DFT results

| formula | symmetry | theory | result | experimental value |
|---|---|---|---|---|
| C11H18O3S2 | #4 | r2SCAN+rVV10 shifted to the HSE06 gap | direct absorption edge (α = 1 μm⁻¹) 5.23 eV; calculated absorption onset energy minus bandgap 0.10 eV; direct absorption edge (α = 10 μm⁻¹) 6.72 eV; absorption coefficient at 589 nm from direct transitions 0.00 per μm; theoretical maximum power conversion efficiency of a 0.5 μm thick solar cell from direct absorption 0.0 % | - |
| IrTiSc | #189 | r2SCAN | formation enthalpy -0.81 eV/atom | - |
| V2PbCs2O7 | #166 | r2SCAN | electron band mass 2.90 mₑ | - |
| Ni5Co | #65 | r2SCAN | unscreened free-carrier plasma energy ħω_p 6.83 eV; smallest principal Drude plasma energy ħω_p 6.57 eV; energy of the lowest plasmon mode 11.73 eV; −Re(ε)/Im(ε) at a wavelength of 633 nm 0.50; solar-weighted absorptance of an optically thick sample 27 %; luminous transmittance of a 10 nm thick film 17 % | - |
| BaPt3GeSi | Cmcm | r2SCAN | unscreened plasma frequency 3.80 eV; root-mean-square Fermi velocity 5.62 ×10⁵ m/s; ρ·λ 20.8 ×10⁻¹⁶ Ω m²; lowest Drude plasma frequency 2.74 eV; maximum Drude plasma frequency 4.25 eV; resistivity × MFP along the best axis 15.2 ×10⁻¹⁶ Ω m² | - |
| Ag2MnB2O6 | #148 | r2SCAN+U | Ag 4d orbital occupancy per atom 9.9; barycentre of the filled part of the Ag 4d band referenced to the valence band edge Ev -1.66 eV; Mn 3d orbital occupancy per atom 4.8; barycentre of the filled part of the Mn 3d band referenced to the valence band edge Ev -4.53 eV; B 2p orbital occupancy per atom 1.0; barycentre of the filled part of the B 2p band referenced to the valence band edge Ev -5.34 eV | - |
| Ga2Y6O | #14 | r2SCAN | formation enthalpy -1.03 eV/atom | - |
| Pt8Ge2B | #12 | r2SCAN | formation enthalpy -0.23 eV/atom | - |
| Tc2MnTlO8 | #12 | r2SCAN | magnetic polarization J 0.23 T; P(EF) -100 % | - |
| rhombohedral Al4C3 | - | GW (G0W0 from r2SCAN) | calculated bandgap energy 2.40 eV | band gap 2.0 eV (approximate value) |
| Ga3Rh2 | #164 | r2SCAN | electric field gradient (EFG) Vzz at rhodium nuclei -1.83 ×10²¹ V/m²; Rh quadrupolar asymmetry parameter ηQ 0.00 | - |
| SnAuCa | #62 | r2SCAN | L* 76; CIELAB red-green coordinate a* -2; CIELAB b* -4; C* (CIELAB color) 5 | - |
| Ag2TeSe3 | Cc | HSE06 | calculated minimum direct energy gap 0.20 eV; calculated band-gap energy (incl. SOC) 0.06 eV; calculated smallest same-k valence-to-conduction gap with SOC 0.06 eV | - |
| SnAl4Au3Sr2 | #115 | r2SCAN | Sr 4d partial density of states at the Fermi level per eV per Sr atom 0.46; Au 5d partial density of states at the Fermi level per eV per Au atom 0.079; Al 3p partial density of states at the Fermi level per eV per Al atom 0.42; Sn 5s partial density of states at the Fermi level per eV per Sn atom 0.034; Sn 5p partial density of states at the Fermi level per eV per Sn atom 0.22 | - |
| Ta2TeSe8 | I422 | HSE06 | calculated bandgap energy 0.00 eV | - |
| NiMn3 | #225 | r2SCAN | unscreened plasma frequency 5.15 eV; root-mean-square Fermi velocity 4.37 ×10⁵ m/s; ρ·λ 8.70 ×10⁻¹⁶ Ω m²; spin polarisation of the current 25 % | - |